crystal	space group	system	functional	avg. NN distance r_NN [Å]	slab thickness between the outermost nuclei [Å]	minimum nearest-neighbour distance [Å]
InTi4GeN2 (11-20)	P-6m2	4.5 Å film	r²SCAN	2.176	3.288	1.919